Computed values

An In-on-Zn substitution (InZn) (site 1 of 2) in As3Ca2Zn2 in P-1, #2 (1 in 8) was studied in r2SCAN meta-GGA, where its unit-cell edge length a equals 4.174 Å, its unit cell dimension b equals 8.067 Å, its c equals 9.834 Å, its mean dopant–neighbour distance over the 4 closest atoms equals 2.648 Å and its volumetric strain based on volume per atom equals 2.282 %.

Mo4Ta4W3 in C2/m, #12 was studied in r2SCAN meta-GGA, where its unit-cell edge length a equals 28.71 Å, its unit cell dimension b equals 4.510 Å and its c equals 2.798 Å.

ZrPtSi in P63mc was studied in r2SCAN meta-GGA, where its unit-cell edge length a equals 4.219 Å and its c equals 6.691 Å.

A Ta-on-Ir substitution (TaIr) in Al3Ir in P63/mmc, #194 (12.5% Ta) was studied in r2SCAN meta-GGA, where its unit-cell edge length a equals 4.285 Å, its c equals 7.864 Å, its mean dopant–neighbour distance over the 11 closest atoms equals 2.674 Å and its volumetric strain based on volume per atom equals 2.239 %.

Within r2SCAN meta-GGA, Ir5Ta4 in I4/mmm, #139 (remark: doubtful: the cell's symmetry or starting geometry may have kept it from a lower structure) is found to have a unit-cell edge length a of 8.502 Å and a c of 3.926 Å.

TaMn4Zn in F-43m was studied in DFT (PBEsol), where its unit-cell edge length a equals 6.622 Å.

A Mg-on-In substitution (MgIn) (13-fold site) in GaIn8Sn6 in R-3, #148 (1 in 16) was studied in DFT (PBEsol), where its unit-cell edge length a equals 8.341 Å, its c equals 19.20 Å, its mean dopant–neighbour distance over the 13 closest atoms equals 3.352 Å and its volumetric strain based on volume per atom equals -0.977 %.

Within r2SCAN meta-GGA, Ge4MgPd3Sr2 in C222, #21 is found to have a unit-cell edge length a of 6.206 Å, a unit cell dimension b of 6.211 Å and a c of 10.61 Å.

A Ta-on-Sc substitution (TaSc) in Co3Sc2Zr in P4/mmm, #123 (1 in 8) was studied in r2SCAN meta-GGA, where its unit-cell edge length a equals 3.163 Å, its c equals 9.466 Å, its mean dopant–neighbour distance over the 14 closest atoms equals 2.868 Å and its volumetric strain based on volume per atom equals -0.661 %.

A Sb-on-Ta substitution (SbTa) in C5Si4Ta in P3m1, #156 (1 in 4) was studied in r2SCAN meta-GGA, where its unit-cell edge length a equals 3.129 Å, its c equals 13.18 Å, its mean dopant–neighbour distance over the 4 closest atoms equals 2.145 Å and its volumetric strain based on volume per atom equals 0.516 %.

AgBaInP2 in C2/m, #12 was studied in HSE06 hybrid DFT, where its unit-cell edge length a equals 13.39 Å, its unit cell dimension b equals 4.331 Å, its c equals 9.298 Å, its crystallographic density Dx equals 5.263 g/cm³, its mean nearest-neighbor separation equals 2.682 Å and its β (conventional cell) equals 98.95 degrees.

Within r²SCAN+D3(BJ), NbWS2Se2 in Cm is found to have a unit-cell edge length a of 25.74 Å, a unit cell dimension b of 3.321 Å and a c of 5.752 Å.

A Pd-on-Co substitution (PdCo) in L21 AlCo2Fe (1 in 16) was studied in DFT (PBEsol), where its unit-cell edge length a equals 5.660 Å, its mean dopant–neighbour distance over the 8 closest atoms equals 2.517 Å and its volumetric strain based on volume per atom equals 1.788 %.

Ge2SbS3 in P-1 was studied in r²SCAN+rVV10, where its unit-cell edge length a equals 3.559 Å, its unit cell dimension b equals 7.518 Å and its c equals 10.54 Å.

Within r2SCAN meta-GGA, In substituting for Mg in Mg2GaSbN4 in Pmn21 (1 in 8) is found to have a unit-cell edge length a of 6.627 Å, a unit cell dimension b of 5.895 Å, a c of 5.383 Å, a mean dopant–neighbour distance over the 4 closest atoms of 2.157 Å and a volumetric strain based on volume per atom of 2.403 %.

A Bi-on-Sn substitution (BiSn) (site 1 of 2) in HfSe10Sn4 in P-3m1, #164 (8.33% Bi) was studied in r²SCAN+D3(BJ), where its unit-cell edge length a equals 3.820 Å, its c equals 31.17 Å, its mean dopant–neighbour distance over the 6 closest atoms equals 2.839 Å and its volumetric strain based on volume per atom equals 0.731 %.